Simulation summary

Calculations on an adlayer of tmeda on Al-terminated NiAl(100) (1.0 nm² cell, tmeda: tetramethylethylenediamine) with r2SCAN+rVV10//rev-vdW-DF2 (remark: not checked against measurements) yield a mean adsorption energy per adsorbate (negative if bound) (1.0 per nm²) of -1.88 eV, a mean adsorption energy per adsorbate (negative if bound) (2.0 per nm²) of -1.29 eV and a mean adsorption energy per adsorbate (negative if bound) (3.0 per nm²) of -1.18 eV.
With r2SCAN+rVV10, we obtain for the band of the Hf-N stretch of N bonded to two C and Hf (mixed with the torsion of CH3 bonded to N; one mode per cell) at the reacting site after the step SiMe2(NMe2)2 → SiMe2(NMe2)* + NMe2* on bare m-HfO2(-111) (lateral cell size 1.3 nm²) (remark: not checked against measurements; the product may have lower forms; less sure, as it couples to atoms that were held) an infrared intensity (per cell, field normal to the surface) of 3.7 km/mol.
Calculations on the etch step (*O)SiF3 + HF(g) + NH3(g) → *OH + NH3(g) + SiF4(g) (HF breaking the last Si-O back bond, with NH3 as the proton's relay; once the site has reacted with 2 HF) on non-crystalline SiO2 bearing 4.1 fluorine atoms per nm² (scission of the 1.60 Å bond at the Si with starting bonds Si-F 1.56, 1.57, 1.57 Å and Si-O 1.60 Å, in-plane cell area 1.45 nm²) with r2SCAN+rVV10 (remark: one edge is a state of the slab's back; one patch of a glass that a learned potential made; one site of one small amorphous model; the saddle covers only a later part of the step; the surface is metastable, as it has a lower form) yield a computed gap of the thin slab with its surface states (at the transition state) of 6.17 eV.
Calculations on the reaction Co(iPr-amd)2* → Co(CH3CH(CH3)NC(CH2)NCH(CH3)CH3)(iPr-amd)* + H* on Si-terminated CoSi2(111) precovered with 6.1 H per nm² (1.49 nm² cell, iPr-amd: N,N'-diisopropylacetamidinate) with r2SCAN+rVV10//rev-vdW-DF2 (remark: the same calculation in rev-vdW-DF2 missed its lab check on clean surfaces' barriers; the clean surface was searched harder than the layer; may be bound too weakly, as this method favours another spin) yield an energy of the transition state less that on the clean surface, both relative to the gas of 0.76 eV.
With r2SCAN with HSE06 band edges, we obtain for the point defect I_P in InAlP2 (P-4m2, #115) (dopant-favourable growth limit, (Δμ_I, Δμ_P) = (-1.06, -0.73) eV with respect to the elements) (remark: not checked against measurements) a formation energy with Fermi level at valence band top (charge +2) of -0.09 eV, a formation energy with Fermi level at valence band top (charge 0) of 3.51 eV, a formation energy with Fermi level at valence band top (charge -2) of 8.74 eV and a formation energy with Fermi level in mid gap of 2.18 eV.
With optB86b-vdW on r2SCAN geometries, we obtain for Li migration by the interstitial mechanism in Mo2N (I41/amd) (remark: not checked against measurements; the host's order may not be its lowest; the perfect host can distort, which makes this less sure) a migration barrier (in all three dimensions) of 0.10 eV and a solution energy at the highest saddle (against bulk Li) of 3.27 eV.
With hybrid DFT (HSE06), we obtain for N on O's site next to Zn on Sn's site in rutile SnO2 (P42/mnm) (charge +2, spin 1/2, about C1 symmetry, nucleus: Zn with 3 O at 1.86 to 1.91 Å and 1 N at 2.17 Å, part of the defect, 2.17 Å from the atom with the most spin) (remark: the isotropic part lacks core polarization) a principal ⁶⁷Zn hyperfine value (smallest in size) of -3.36 MHz, a principal ⁶⁷Zn hyperfine value (middle in size) of -4.34 MHz and a principal ⁶⁷Zn hyperfine value (largest in size) of 10.3 MHz.
With r2SCAN+rVV10, we obtain for TiO2:Al,Mo (rutile, 2 Al_Ti + 1 Mo_Ti in 8 f.u.) (minimum-energy arrangement among those tried, cell and ions relaxed to zero stress, Imm2) (remark: not checked against measurements; another form of the cell is lower in this method; functionals give different space groups) a largest displacement of O from its ideal site of 0.05 Å.
Calculations on SiMe2Cl2 adsorbed on Si(111), with one H on each top Si atom (molecular adsorption, coverage 0.87 nm⁻²) with RPBE-D3//r2SCAN+rVV10 (remark: not checked against measurements) yield an adsorption energy (negative if bound) of -0.30 eV.
With LAK on r2SCAN geometries, we obtain for a Zn atom (neighbours O at 1.94, 2.02 and 2.10 Å; H at 1.63 Å; nearest metal Ga at 2.86 Å; 1.63 Å from the defect) at an O vacancy holding two H (charge +2; as one H on metal and a hydroxyl; the missing O was bonded to 2 Ga and 2 Zn; nearest metals Ga at 1.9 Å, Zn at 1.9 Å, Ga at 2.4 Å, Zn at 2.5 Å and Zn at 3.3 Å) in a-Ga-Zn-O (cation ratio Ga:Zn = 2:1) (remark: such values missed their lab check; a learned potential made the glass) a quadrupole coupling C_Q of ⁶⁷Zn of 25.4 MHz and a field-gradient asymmetry η of 0.35.
With DFT (r2SCAN), we obtain for a Zn atom (bonded to 4 O; 3.63 Å from the defect) at interstitial H (charge -1; as H on metal; nearest metals Ga at 1.7 Å, Zn at 1.7 Å, Ga at 2.5 Å, In at 3.5 Å and In at 3.6 Å) in amorphous In-Ga-Zn oxide (In:Ga:Zn = 2:3:1) (remark: such values missed their lab check; a learned potential made the glass; usually not the lowest form at this charge; includes a lasting rearrangement of the glass) a quadrupole coupling C_Q of ⁶⁷Zn of -21.0 MHz and a field-gradient asymmetry η of 0.42.
With LAK on r2SCAN geometries, we obtain for heavily doped CdTe (F-43m) with 3.12% substitution of Te by P ([P] = 4.5×10²⁰ cm⁻³) (periodically repeated neutral impurity, at the pure host's r2SCAN+rVV10 lattice constants, SOC not included) (remark: not checked against measurements) a Fermi level below the valence band edge (undoped host with as many holes in jellium) of 0.125 eV.
With HSE06 on r2SCAN geometries, we obtain for an In atom (bonded to 5 O; 3.88 Å from the defect) at an O vacancy (charge +2; the missing O was bonded to 1 In and 2 Ga; nearest metals Ga at 1.9 Å, In at 2.2 Å, Ga at 2.3 Å, Ga at 3.2 Å and Ga at 3.3 Å) in a-In-Ga-O (cation ratio In:Ga = 1:5) (remark: such values missed their lab check, which had only other elements; a learned potential made the glass; the sign means little, as η is near 1) a quadrupole coupling C_Q of ¹¹⁵In of 211 MHz.
With RPBE, we obtain for CdSe (cadmium(II) selenide) (F-43m, #216) (under uniaxial tension along [100], all other stress components relaxed) (remark: past the first instability in r2SCAN) a true tensile stress (at 27.5% tensile strain) of 10.0 GPa, a true tensile stress (at 30% tensile strain) of 10.9 GPa, a true tensile stress (at 32.5% tensile strain) of 11.8 GPa, a true tensile stress (at 35% tensile strain) of 12.5 GPa, a true tensile stress (at 37.5% tensile strain) of 13.2 GPa and a true tensile stress (at 40% tensile strain) of 13.7 GPa.
Calculations on a nearest-neighbor Vac_O–Vac_O pair in ZrSiO4 (zirconium(IV) silicate) (I41/amd, #141) (charge -3, spin 1/2, about C1 symmetry, nucleus: Zr with 6 O at 2.13 to 2.72 Å and 1 Zr at 3.09 Å, 3.09 Å from the atom with the most spin) with hybrid DFT (HSE06) (remark: hardly checked against measurements for such a metal; much of the isotropic part may be the PAW potential's error; the isotropic part is numerically unsure by about 3 MHz; the orbital term is left out, and may be large; the isotropic part lacks core polarization) yield a principal ⁹¹Zr hyperfine value (smallest in size) of -22.0 MHz, a principal ⁹¹Zr hyperfine value (middle in size) of -26.8 MHz and a principal ⁹¹Zr hyperfine value (largest in size) of -53.1 MHz.
With PBEsol on rescaled r2SCAN geometries, we obtain for the point defect S_i in Ti (titanium) (P63/mmc, #194) (minimum-energy position, CN = 6 (S–Ti), via dissociation of H2S into dissolved S and free H2) (remark: not checked against measurements) a solution energy (without zero-point energy) of -1.78 eV and a solution energy (with zero-point energy from r2SCAN) of -1.84 eV.
Calculations on an O atom (of a hydroxyl; neighbours Ga at 1.94 Å (which has 4 O), Zn at 2.11 Å (4 O), In at 2.24 Å (6 O); H at 0.974 Å; 0.97 Å from the defect) at interstitial H (charge +1; as a hydroxyl; nearest metals Ga at 2.3 Å, Zn at 2.6 Å, In at 2.6 Å, Zn at 3.1 Å and Zn at 3.4 Å) in InGaZnO4 (amorphous, low density, 5.24 g/cm³) with r2SCAN with half a core hole (remark: such values missed their lab check; a learned potential made the glass) yield a shift of the onset of the O K-edge absorption (relative to the same atom without the defect) of 2.47 eV and a shift of the centroid of the O K-edge absorption (relative to the same atom without the defect) of 1.19 eV.
Calculations on (111) cleavage through a layer of substitutional As on Ir sites in Ir (iridium) (Fm-3m, #225) (1 As per 4 primitive in-plane unit cells (planar density 3.91 × 10¹⁴ cm⁻²), electrically neutral cell, fracture plane between layers initially 2.22 Å apart) with PBEsol on rescaled r2SCAN geometries (remark: not checked against measurements) yield a relaxed work of separation (both faces together) of 4.29 J/m².
Calculations on the 8-formula-unit perovskite BaZrO3 cell containing 2 Y in place of Zr and 1 vacant O site (lowest-energy configuration found, zero stress, Pmm2, pseudocubic axes a ≤ b ≤ c) with DFT (LDA) (remark: the same calculation in PBEsol on the r2SCAN+rVV10 structure missed its lab check) yield an optical permittivity along a of 4.78, an optical permittivity along b of 4.70 and an optical permittivity along c of 4.80.
With ωB97M-V/SMD//B3LYP-D4, we obtain for the first intermediate in the aqueous cleavage of the Si-C bond of SiF3-CH2CH2SiH3 (a cluster model of SiC or SiCO) by HF2⁻ (3 further explicit waters, etchant at 1 mol/L, associative path; at this point: adduct) a Si-C Wiberg bond order (bond to the leaving group) of 0.75, an intrinsic atomic orbital charge on the central Si of 1.96 e and an intrinsic atomic orbital charge on the leaving C of -0.74 e.
Calculations on a 4-atom Bi cluster on bare β-Si3N4(0001) (unreacted with the surface) with HSE06+D3(BJ)//r2SCAN+rVV10 (remark: the same calculation in r2SCAN+rVV10 missed its lab check; the surface is metastable, as it has a lower form) yield an energy of the heaped or upright form less the flat-lying form of -0.63 eV.
With LAK on r2SCAN geometries, we obtain for an O atom (bonded to 1 Ga and 3 Zn; 3.97 Å from the defect) at interstitial H (charge +1; as a hydroxyl; nearest metals Zn at 2.3 Å, Zn at 2.5 Å, Ga at 2.6 Å, Zn at 2.8 Å and Ga at 2.9 Å) in a-Ga-Zn-O (cation ratio Ga:Zn = 1:2) (remark: such values missed their lab check; a learned potential made the glass; includes a lasting rearrangement of the glass) a quadrupole coupling C_Q of ¹⁷O of -2.99 MHz.
With hybrid DFT (HSE06), we obtain for a nearest-neighbor F_O–Mg_Al pair in rhombohedral lanthanum aluminium oxide (lowest-energy configuration for each charge state) (remark: rough, as the host's stress is far from linear; the supercell may bias an open shell's anisotropy; not checked against measurements) a slope of the formation energy with tensile biaxial strain in the (001) plane (charge +1, Fermi level at the valence band top) of -199 meV/%, a slope of the formation energy with tensile strain under uniaxial stress along [100] (charge +1, Fermi level at the valence band top, minimum over orientations) of -50 meV/% and a slope of the formation energy with tensile strain under uniaxial stress along [100] (charge +1, Fermi level at the valence band top, maximum over orientations) of -38 meV/%.
Calculations on gaseous Mo(MeCp)(CO) (name: carbonyl(methylcyclopentadienyl)molybdenum) with binary-encounter-Bethe (BEB) theory on G0W0 levels//ωB97X-D3(BJ) (remark: not checked against measurements; a ground state's spin is unsure) yield a peak total electron-impact ionization cross section of 26.2 Å² and an electron energy at the peak of the ionization cross section of 70 eV.